{"compound": "KMnBrCl2", "space_group": "P4/mmm", "method": "r2SCAN+U+rVV10", "electron mass (in the ab plane) [m_e]": 0.79, "electron mass (along c) [m_e]": 0.65}
{"compound": "BiMgMnO6", "space_group": "P-1, #2", "method": "r²SCAN", "electron mass (at 11° from c) [m_e]": 0.87, "electron mass (at 12° from a) [m_e]": 3.1, "electron mass (at 12° from the normal to the ac plane) [m_e]": 4.6}
{"compound": "C15H11BrO2S", "space_group": "P-1, #2", "method": "r2SCAN+rVV10", "electron mass (at 18° from the normal to the ac plane) [m_e]": 4.7, "electron mass (at 12° from [1−11]) [m_e]": 6.7, "electron mass (at 20° from [10−1]) [m_e]": 18}
{"compound": "KSnF5", "space_group": "C2/c, #15", "method": "r²SCAN", "electron mass (along c) [m_e]": 0.68, "electron mass (along b) [m_e]": 0.92, "electron mass (normal to the bc plane) [m_e]": 0.93}
{"compound": "C8H8FNO2", "space_group": "P2_1/c, #14", "method": "r2SCAN+rVV10", "electron mass (along b) [m_e]": 1.3}
{"compound": "Ba(PF6)Cl", "space_group": "R3m", "method": "r²SCAN", "electron mass (in the ab plane) [m_e]": 0.49, "electron mass (along c) [m_e]": 1.1}
{"compound": "NiCoCrO4", "space_group": "P4_122, #91", "method": "r2SCAN+U", "electron mass (in the ab plane) [m_e]": 4.4, "electron mass (along c) [m_e]": 9.8}
{"compound": "Cs2GdTbTe4", "space_group": "P-3m1, #164", "method": "r2SCAN+rVV10", "electron mass (in the ab plane) [m_e]": 0.50, "electron mass (along c) [m_e]": 0.62}
{"compound": "Be2(BO3)(OH)", "space_group": "Pbca, #61", "method": "r²SCAN", "electron mass (along b) [m_e]": 0.54, "electron mass (along c) [m_e]": 0.55, "electron mass (along a) [m_e]": 0.58}
{"compound": "C16H24N2NiO14S2", "space_group": "P-1, #2", "method": "r2SCAN+rVV10", "electron mass (at 13° from the normal to the bc plane) [m_e]": 3.9, "electron mass (at 4° from b) [m_e]": 7.6}
{"compound": "BaMg2F6", "space_group": "P4/mmm", "method": "r²SCAN", "electron mass (in the ab plane) [m_e]": 0.61, "electron mass (along c) [m_e]": 0.58}
{"compound": "Ir(SH)Se", "space_group": "P3m1, #156", "method": "r2SCAN+rVV10", "electron mass (in the ab plane) [m_e]": 0.49, "electron mass (along c) [m_e]": 0.72}
{"compound": "CsLiNpSe3", "space_group": "Cmcm, #63", "method": "r2SCAN+rVV10", "electron mass (along c) [m_e]": 2.0, "electron mass (along a) [m_e]": 4.3}
{"compound": "Na2TlIrF8", "space_group": "Cmmm", "method": "r²SCAN", "electron mass (along a) [m_e]": 0.88, "electron mass (along b) [m_e]": 2.2, "electron mass (along c) [m_e]": 13}
{"compound": "Cu3(SeO3)2F2", "space_group": "C2/m", "method": "r2SCAN+rVV10", "electron mass (along b) [m_e]": 5.1, "electron mass (at 7° from [10−1]) [m_e]": 40}
{"compound": "NaLiCdTe2", "space_group": "P3m1, #156", "method": "r2SCAN+rVV10", "electron mass (in the ab plane) [m_e]": 0.14, "electron mass (along c) [m_e]": 0.21}